Simulation summary

gas-phase formation of TaHBr₄ and SiH₃SiH₂Br from TaBr₅ and Si₂H₆ via ligand exchange; transition-state theory with Eckart tunneling on PBE0-D3(BJ)//ωB97X-D3(BJ) (remark: not checked against measurements); log₁₀[k_∞(100 °C)/(cm³ molec⁻¹ s⁻¹)] -23.1; log₁₀[k_∞(200 °C)/(cm³ molec⁻¹ s⁻¹)] -21.3; log₁₀[k_∞(300 °C)/(cm³ molec⁻¹ s⁻¹)] -20.1; log₁₀[k_∞(400 °C)/(cm³ molec⁻¹ s⁻¹)] -19.2
fcc rhodium metal; r2SCAN + SOC + Boltzmann transport; phonon contribution to the electrical resistivity at 295 K 4.78 μΩ·cm; phonon contribution to the electrical resistivity at 373 K 6.21 μΩ·cm; phonon contribution to the electrical resistivity at 673 K 11.6 μΩ·cm
Co interstitial inside the layer of free-standing monolayer 2H-WSe₂; r2SCAN+rVV10 (remark: the same atoms are lower as another defect; not checked against measurements); E_f (q = 0) vs. hcp Co 3.31 eV
the gas-phase reaction SbMe3 + NH3 → SbMe2(NH2) + CH4; PBE0-D3(BJ); magnitude of the imaginary frequency at the transition state 834 1/cm; transition-state N-H bond length (bond being broken) 1.138 angstrom; transition-state Sb-C bond length (bond being broken) 2.726 angstrom; forming C-H bond length in the transition state 1.631 angstrom; forming Sb-N bond length in the transition state 2.205 angstrom
elementary step SiClCH₃* → CH₃* + SiCl* on Si-terminated PtSi(011) (b < a < c setting); rev-vdW-DF2; breaking C-Si bond distance at the TS 2.19 angstrom; imaginary frequency of the transition state (magnitude, rigid slab) 250 1/cm; Bader charge on the adsorbate in the transition state (net) 0.04 e; ZPE difference between transition state and initial state -0.05 eV
(001)-oriented polar orthorhombic Hf₀.₅Zr₀.₅O₂ (space group Pca2_1) between short-circuited titanium-terminated TiN(111) electrodes, 8 cation planes thick, ordered alloy, rock-salt TiN strained to fit the film, abrupt single-domain model, polarization counted from cubic fluorite, with 1/2 O removed for each outermost cation at its top interface, polarized toward the top interface; r2SCAN+rVV10 (remark: the same calculation in HSE06 missed its lab check; the film became distorted at an interface); φ_Bn at the interface where P points from the electrode into the film 0.85 eV; φ_Bn at the interface where P points from the film into the electrode 0.64 eV; hole barrier height for polarization directed away from the interface 3.73 eV; hole SBH at the interface on the head side of the polarization vector 3.95 eV
bare Si(001)-(2×1) surface, biaxial strain −3.0%, reaction Si2H6(g) → SiH3* + SiH3* (dissociative adsorption; the two halves go to facing atoms of two dimer rows) at whichever two nearby dimer atoms give the lowest path (bare Si and bare Si), 2.22 nm² cell; HSE06-D3(BJ)//r2SCAN+rVV10 (remark: not checked against measurements; a state with two lone dangling bonds may have a lower, spin-polarized form); reaction energy ΔE, separated reactants → product -2.20 eV
Ni(CH₃CH(CH₃)NC(CH₂)NCH(CH₃)CH₃) adspecies on the (111) surface of Ni/Si-terminated NiSi; r2SCAN+rVV10//rev-vdW-DF2 (remark: the same calculation in rev-vdW-DF2 missed its lab check); formation energy w.r.t. Ni(s) + CH₄(g) + NH₃(g) + H₂(g) 5.59 eV
Ru(0001) with an adatom, reaction Ru* + HCOOH(g) → Ru(HCOO)(g) + 0.5 H2(g) at the added Ru atom (originally bonded to 3 Ru), 1.57 nm² cell; rev-vdW-DF2//r2SCAN+rVV10 (remark: not checked against measurements; its electronic state is in doubt); net reaction energy per atom removed 4.31 eV
a-SiBCN (8 at.% H, Si₂₈B₂₄N₅₄C₈H₁₀ supercell), one CO molecule, at one cell's lowest site, centred 3.12 Å from the nearest atom of the undisturbed glass, closest contact C to H 2.69 Å; PBE0-D3(BJ) on r2SCAN+rVV10 geometries (remark: not checked against measurements; the glass is a bond-switching model; for the intact gas, which may also react with the glass); ΔE_sol (free gas → dissolved state, negative if exothermic) -0.45 eV
gas-phase abstraction Cu(iPr-amd) + H → Cu(CH3CH(CH2)NC(CH3)NCH(CH3)CH3) + H2, iPr-amd: N,N'-diisopropylacetamidinate; transition-state theory with Eckart tunneling on PW6B95-D3(BJ)//ωB97X-D3(BJ) (remark: not checked against measurements; the pair may be trapped as a complex); log₁₀[k_∞(100 °C)/(cm³ molec⁻¹ s⁻¹)] -12.2; log₁₀[k_∞(200 °C)/(cm³ molec⁻¹ s⁻¹)] -12.1; log₁₀[k_∞(300 °C)/(cm³ molec⁻¹ s⁻¹)] -12.0; log₁₀[k_∞(400 °C)/(cm³ molec⁻¹ s⁻¹)] -11.9
CH₃CHCH(ads) → CH₃CCH(ads) + H(ads) on Al-terminated γ-TiAl(110); rev-vdW-DF2 (remark: the saddle is mainly another motion than the bond's breaking); breaking C-H bond distance at the TS 1.19 angstrom; imaginary frequency of the transition state (magnitude, rigid slab) 65 1/cm; Bader charge on the adsorbate in the transition state (net) -2.00 e; ZPE difference between transition state and initial state -0.07 eV
AlMeCl2 adsorbed on hydroxylated anatase TiO2(001), with 4.7 terminal OH per nm², coverage 0.78 per nm², intact; RPBE-D3//r2SCAN+rVV10 (remark: not checked against measurements; the real surface's reconstruction is left out; counts from the monomer, though the vapour can be largely dimers); adsorbate binding energy E_b (more negative = stronger binding) -1.66 eV
gas-phase dissociative electron attachment e⁻ + Cu(OMe) → Cu⁻ + OCH3; PBE0-D3(BJ)//ωB97X-D3(BJ) (remark: not checked against measurements); minimum energy thermochemically required for the reaction at 0 K 1.14 eV
gas-phase reaction RuCl → Ru + Cl; r2SCAN-D4//PBE0-D3(BJ) (remark: not checked against measurements; spin-orbit coupling is treated only roughly); bond dissociation energy at 298 K (as an enthalpy) 352.8 kJ/mol
nitrided SiO2 on Si(001), Si atom (bonded to 2 O at 1.61 to 1.66 Å, 1 N at 1.74 Å and 1 Si at 2.36 Å; 1.1 Å into the amorphous SiO2 from the interface) in a stack; HSE06 ΔSCF (remark: atoms' shifts narrowly missed their lab check; one small model of the interface; the frozen core made Si's shifts 12% too large in test molecules; includes this model's interface dipole); Si 2p binding energy shift relative to the average inside the Si layer 2.51 eV
bare (110) face of tungsten, reaction MoCl5 → MoCl5* (between the inhibitors) at a full inhibitor layer of C6H6 (bound by C6H6 → C6H5* + ½ H2; 2.7 per nm²), 1.48 nm² cell, gas at 10 Pa; transition-state theory on rev-vdW-DF2//r2SCAN+rVV10 (remark: not checked against measurements; each molecule is taken to wait as the bound ion; from a constrained structure, not a true saddle; the adsorbed precursor is ionized, so this holds only at about one per cell; the inhibitors move aside, over an unknown barrier; the product can fall back, so it assumes a further step that takes 1 s; the top may be a constrained point on the way into the layer; with estimated vibrations); base-10 logarithm of the per-site net rate in s⁻¹ at 250 °C, assuming no competing reactions -0.8; base-10 logarithm of the per-site net rate in s⁻¹ at 400 °C, assuming no competing reactions -2.7; base-10 logarithm of the per-site net rate in s⁻¹ at 550 °C, assuming no competing reactions -4.7
clean monoclinic HfO₂(1̄11) slab, C atom (in C5H7O2; bonded to O and 2 C; one of 2 alike) of reacted acetylacetone (enol) (split into C5H7O2 (on Hf) and H (on O)), coverage 0.76 per nm²; PBEsol ΔSCF on r2SCAN+rVV10 geometries (remark: its lab check passed, but had no case like this; other products may be lower; less sure, as electrons probably drifted into a level that the hole pulls down); E_B(C 1s) (adsorbate-free surface E_vac = 0, calibrated to one experimental line) 292.27 eV
gas-phase reaction SiBr2(CH3)2 → C2H6 + SiBr2; r2SCAN+rVV10//PBE0-D3(BJ) (remark: not checked against measurements); Δ_rH(298 K) 220.6 kJ/mol
amorphous SiO₂ with 4.1 OH/nm², band of the Si-O stretch of OH bonded to Si (mixed with the motion of the slab's own bonds; the higher in wavenumber of 2 such; one mode per cell) at the reacting site before the step O-H* + Si(nPr)Cl3 → O-Si(nPr)Cl2* + HCl, 1.5 nm² cell; r2SCAN+rVV10 (remark: such values missed their lab check in r2SCAN+rVV10; one small patch, and a learned potential made the glass); harmonic vibrational frequency 964 1/cm; harmonic frequency with H replaced by D 944 1/cm
the reaction HF* → F* + H* on Al-terminated θ-CuAl2(001) precovered with 10.9 F per nm², 1.46 nm² cell; optB88-vdW//rev-vdW-DF2 (remark: the same calculation in rev-vdW-DF2 missed its lab check on clean surfaces' barriers; the surface itself rearranges; the layer rearranges into a lower form than its reference; the layer has a lower arrangement that the search missed; the barrier may be too high, as the path starts above the reactants' lowest state; counts from the reactant's rearranged layer; the top may be too high, as its layer is in a higher form than the reactant's; the search may have missed a lower arrangement of the layer; may include a further rebuilding of the surface; the saddle is mainly another motion than the bond's breaking); intrinsic activation energy of the surface step, from the adsorbed reactant 0.93 eV
4H-silicon carbide, germanium replacing silicon (Ge_Si), 4H polytype, hexagonal (h) Si site, neutral, 1e20 defects/cm³, averaged over directions; PBEsol (partly with r2SCAN force constants) + T-matrix and Boltzmann transport (remark: the same calculation in r2SCAN missed its lab check); relative lowering of the 300 K lattice thermal conductivity 50 %; additional thermal resistivity at room temperature 2.3 m K/kW
amorphous Al₂O₃ with 7.2 OH/nm², reaction Mo(CO)6 → Mo(CO)5* + CO at a full inhibitor layer of pivalic acid (bound by tBuCOOH + OH* → C5H9O2* + H2O; 3.6 per nm²), less one molecule per cell,, 1.11 nm² cell, gas at 10 Pa; transition-state theory on ωB97M-V//r2SCAN+rVV10 (remark: not checked against measurements; one patch of a glass that a learned potential made; the slab has a lower form; with estimated vibrations); log10 k_fwd (k_fwd in s⁻¹, adsorbed reactant) at 250 °C -4.2
4H-SiC with SiO₂ films on its polar faces, interstitial H (charge -1; 1.7 Å into the amorphous SiO2 from the interface at the C face (000-1) of 4H-SiC; nearest its centre are H at 0.0 Å, Si at 1.5 Å and H at 2.3 Å) in a stack; PBEsol on HSE06 geometries (remark: atoms' shifts narrowly missed their lab check; one small model of the interface; atoms move off their sites); defect-induced initial-state Si 2p core-level shift for one atom 1.5 Å from the defect center -1.33 eV; defect-induced initial-state O 1s core-level shift for one atom 2.3 Å from the defect center -1.51 eV; defect-induced initial-state O 1s core-level shift for one atom 2.4 Å from the defect center -0.94 eV; defect-induced O 1s core-level binding energy shift (initial-state approximation, single atom at 2.5 Å from the defect centre, lower-valued of 2 groups there) -0.38 eV; initial-state contribution to the defect-induced O 1s binding-energy shift ΔE_B of an individual atom 2.5 Å from the defect center (algebraically higher of 2 distinct shifts at that distance) -0.31 eV; defect-induced initial-state Si 2p core-level shift for one atom 2.6 Å from the defect center -0.81 eV
short-circuited thin-film capacitor of (001)-oriented P4mm PbTiO₃ contacted by the RuO₂ planes of two SrRuO₃(001) electrodes, 13 cation planes thick, ending in PbO, cubic perovskite SrRuO3 strained to fit the film, abrupt single-domain model, planes counted from the interface that the polarization points away from; r2SCAN+rVV10 (remark: not checked against measurements); polar cation–anion offset (out of plane, cation plane no. 13) 0.27 angstrom
gaseous dimethoxydimethylsilane (SiMe2(OMe)2), Si atom (bonded to 2 O and 2 C), isolated molecule; PBEsol ΔSCF on r2SCAN+rVV10 geometries; Si 2p3/2 core-electron binding energy (CEBE) relative to vacuum after calibration to a single measured line 106.76 eV; Si 2p3/2 binding energy shift relative to Si bonded to 4 H in gas-phase SiH₄ -0.34 eV
(benzene)(1,3-cyclohexadiene)ruthenium adsorbed on amorphous Si2N2O with 1.7 NH2, 3.4 OH and 3.4 NH per nm², coverage 0.85 per nm², intact; RPBE-D3//r2SCAN+rVV10 (remark: not checked against measurements; one small patch, and a learned potential made the glass; the surface is metastable, as it has a lower form); adsorbate binding energy E_b (more negative = stronger binding) -0.85 eV
amorphous In-Zn oxide (In:Zn = 1:3), O atom (bonded to 3 In and 1 Zn at 1.99 to 2.36 Å), defect-free, quenched sample 4; LAK on r2SCAN geometries (remark: such values missed their lab check; a learned potential made the glass; the sign means little, as η is near 1); C_Q(¹⁷O) -1.98 MHz
TaF₃ adsorbed on the N-terminated (101̄1) surface of ε-TaN; detailed balance with unit sticking on rev-vdW-DF2 (remark: this method missed its lab check on binding energies); log10 of the desorption rate constant in s⁻¹ at 200 °C -33.4; log10 of the desorption rate constant in s⁻¹ at 300 °C -24.5; log10 of the desorption rate constant in s⁻¹ at 400 °C -18.3
Cu2O (space group Pn-3m), As on O's site; hybrid DFT (HSE06) (remark: not checked against measurements); q_max (stable charge states) 1 e; lowest stable net charge -1 e
SrHg (space group No. 221), r2SCAN structure; LAK; ρ₀ × λ, isotropic constant electron mean free path 13.7 ×10⁻¹⁶ Ω m²
free-standing ZrO₂ slab (parent phase: polar orthorhombic Pca21, orientation: (011), cation layers: 8), polar axis c, with 1 × (O replaced by 2 Cl) on each face per 38 Å² cell, faces named by its polarization as cut; r2SCAN+rVV10 (remark: not checked against measurements; the film left that phase as it relaxed, and what it became depends on the search); mean bond length of Cl bound to 1 cation (at the polarization's positive face) 2.38 Å; mean Bader charge of Cl bound to 1 cation (at the polarization's positive face) -0.64 e; mean cation–Cl bond length for 2-coordinate Cl on the positively polarized surface 2.72 angstrom; average Bader charge on Cl atoms bonded to 2 cations at the positively polarized surface -0.71 e; mean cation–O bond length for 3-coordinate O on the positively polarized surface 2.09 angstrom; average Bader charge on O atoms bonded to 3 cations at the positively polarized surface -1.29 e